Simulation summary

Task: estimate the r2SCAN result for IrO$_{6}$Sr$_{2}$Ta [P2$_{1}$/c, No. 14].
Answer: bulk elastic modulus 192 GPa

Task: estimate the r²SCAN+U result for Sr8CoMn7Se8O48 [P312].
Answer: bulk elastic modulus 118 GPa

Task: estimate the r2SCAN result for AlMo$_{2}$W [Fm-3m, No. 225].
Answer: bulk elastic modulus 238 GPa

Q: What does r2SCAN give for Li$_{3}$Nb$_{6}$O$_{11}$ [P-3m1, No. 164]?
A: The bulk elastic modulus is 124 GPa.

Task: estimate the r²SCAN+U result for MnAs2O6 [P63/mcm].
Answer: bulk elastic modulus 153 GPa

Task: estimate the r²SCAN+U result for CoFeO$_{6}$Si$_{2}$ [P2$_{1}$/c, No. 14].
Answer: bulk elastic modulus 107 GPa

Q: What does r2SCAN give for CoFe$_{3}$ [P4/mmm, No. 123]?
A: The bulk elastic modulus is 198 GPa.

Task: estimate the r2SCAN result for KSbTe$_{2}$ [R-3m, No. 166].
Answer: bulk elastic modulus 29 GPa

Q: What does r²SCAN+rVV10 give for S$_{2}$SnTa [P6$_{3}$/mmc, No. 194]?
A: The bulk elastic modulus is 84 GPa.

Q: What does r2SCAN give for CaLaAg3 [Cmcm]?
A: The bulk elastic modulus is 49 GPa.

Q: What does r²SCAN+rVV10 give for Ga$_{2}$MgTe$_{4}$ [I-4, No. 82]?
A: The bulk elastic modulus is 32 GPa.

Q: What does r2SCAN give for AlAs [Pbca]?
A: The bulk elastic modulus is 71 GPa.
In the lab, AlAs (zincblende, F-43m) shows a bulk modulus of 77 GPa.

Task: estimate the r2SCAN result for Ba$_{3}$NbO$_{13}$Sc$_{4}$Sr$_{2}$ [P-1, No. 2].
Answer: bulk elastic modulus 117 GPa

Q: What does r2SCAN give for hafnium oxysulfide (HfOS) [P2$_{1}$3, No. 198]?
A: The bulk elastic modulus is 151 GPa.

Q: What does r2SCAN give for AsN$_{50}$Ta$_{29}$ [Amm2, No. 38]?
A: The bulk elastic modulus is 252 GPa.

Task: estimate the r2SCAN result for Cu$_{11}$Ge$_{5}$Hg$_{4}$Te$_{20}$ [I-42m, No. 121].
Answer: bulk elastic modulus 53 GPa